Simulation summary

Formula  Symmetry  System  Theory  Remark  Result
Ti-Co compound Ti3Co  Imm2  -  SevenNet-0 (machine-learned potential)  doubtful: it relaxed to a cell whose proportions differ from the given one's by over 8%  min. optical phonon freq. at Γ (imag. as negative) 77.89 1/cm
TiCoGe2 (titanium cobalt germanide)  P4/nmm  -  PBEsol  -  E_form -0.5 eV per atom
Mn2Pt6Ni  Fmmm  -  HSE06  not the ground state  N(E) within ~0.2 eV of EF 0.346 states/eV per atom; spin polarization ratio near the Fermi energy -4.25 %; maximum local spin moment 4.170 μ_B
Zr2Rh25  R-3m  far pair  HISS  -  N(E) within ~0.4 eV of EF 0.817 states/eV per atom
K2NiO2 (potassium nickel oxide)  -  (110)-cut slab, about 11 Å thick  N12-SX  -  maximum local spin moment 1.363 μ_B
strontium thioaluminate (SrAl2S4)  I422  -  LDA  -  second-order elastic constant C44 30.49 GPa; ν (Hill average) 0.245; longitudinal wave velocity of the polycrystalline aggregate 5.519 km/s; aggregate shear-wave velocity VS 3.207 km/s; Debye temperature ΘD from the average sound velocity 378.8 K
GaCoMo4Se7S  R3m  -  PBEsol  -  net spin moment 0.1 μB/atom
Pt2AgSe3  P-3m1  neutral Se-on-Pt antisite (6-fold site), 36-atom cell, from the pure elements  r2SCAN+rVV10  doubtful: it includes the strain energy of another functional's geometry  defect formation enthalpy ΔHf 1.1 eV
PbBiO2F  P21/m  In substituting for Pb, 1 in 6  HSE06  doubtful  calculated largest gap near EF 1.244 eV
LaH2Cl  R-3m  atomically thin sheet, 1 layer  r2SCAN+D4  -  average electron effective mass 1.69 m₀
InSb4Te7  P-3m1  -  r2SCAN+D3(BJ)  -  N(E) within ~0.4 eV of EF 0.232 states/eV per atom
Ba-Mg-Pd-In compound Ba2MgPd4In3  C222  lanthanum at the barium position, 1 in 6  PBEsol  -  N(E) within ~0.4 eV of EF 0.570 states/eV per atom
Co-Ni-Cu compound CoNiCu  P4mm  -  HISS  -  calculated VBM–CBM gap 0.0 eV
ordered K0.2Na0.8I  Immm  -  WC  -  directional harmonic mean hole mass ⟨1/mh*⟩⁻¹ 0.858 m₀
In-Ga-Sn compound InGa2Sn  P4/nmm  (101) surface plane, 12.3 Å film  r2SCAN-L  doubtful: it includes the strain energy of another functional's geometry  surface energy γ 0.3 J/m²
YSeO3F  P21/m  (010) surface, 10.5 Å film  PBEsol  -  surface energy γ 0.4 J/m²
ordered SnTe0.25Se0.75  Pm-3m  -  RPA@r2SCAN  -  E_form -0.3 eV per atom
Ni2AuInSb (nickel gold indium antimonide)  P3m1  (11-20) surface plane, 6.3 Å film  HSE06  doubtful: it includes the strain energy of another functional's geometry  surface energy γ 1.0 J/m²
tetragonal zircon BiVO4  I41/amd  Li substituting for V, 25% Li  optB88-vdW  -  calculated largest gap near EF 0.864 eV; calculated energy gap between occupied and unoccupied states 0.864 eV
ordered Mg0.2Zn0.8Zr  P4/mmm  (101) surface plane, 13.0 Å film  AM05  -  WF 3.2 eV
Zn3Mo2O9  P21/m  Te substituting for Mo (site 2 of 2), 1 in 4  r2SCAN+rVV10  -  calculated largest gap near EF 2.469 eV; calculated energy gap between occupied and unoccupied states 2.469 eV
Ba-Pt-Zn compound BaPtZn3  I4mm  neutral zinc monovacancy (5-fold site), 25-atom cell, from the pure elements  HSE06  doubtful: it includes the strain energy of another functional's geometry  defect formation enthalpy ΔHf 0.3 eV
Ga2InSc6Al3N12  P-1  -  rev-vdW-DF2  doubtful: the cell isn't fully relaxed  directional harmonic mean hole mass ⟨1/mh*⟩⁻¹ 0.644 m₀; enthalpy of mixing ΔH_mix from the P2/m end members AlSc2InN4 and AlSc2GaN4 6.267 meV atom⁻¹
Mg3S2Se  Cc  (010) surface plane, 12.2 Å film  LDA  -  CBM depth below vacuum 3.7 eV
Pb4Cd2SnTe7  Cm  neutral Te vacancy (site 7 of 7), 42-atom cell  LDA  -  calculated energy gap between occupied and unoccupied states 0.000 eV
Ag2CdSiS2Se2  Fmm2  -  PBEsol  -  V/N 23 Å^3/atom
Zr5C2N3  I4/mmm  -  r2SCAN  -  N(E) within ~0.2 eV of EF 0.256 states/eV per atom
Al2Ni2PtCoMn2  P-4m2  -  PBEsol  -  a 3.847 Å; cell parameter along the c axis 6.583 Å
Ba-Pt-Cu-Au compound BaPt2Cu2Au  Cccm  -  r2SCAN+SOC  -  E_form -0.4 eV per atom
Hf2TiO6  P42/mnm  (001) surface, 14.0 Å film  r2SCAN+D3(BJ)  -  valence band maximum below the vacuum level 4.9 eV
Ba2TiSnO6 (barium titanium tin oxide)  Fm-3m  vanadium at the tin position, 1 in 4  DD-r2SCANH  -  calculated energy gap between occupied and unoccupied states 3.169 eV; M_tot per cell 1 μ_B; maximum local spin moment 0.963 μ_B
ZrIr4Sn6  -  (001) film, about 10 Å thick (on the ordered crystal's own axes), with Ge for the outermost Sn  HSE06  -  WF 4.8 eV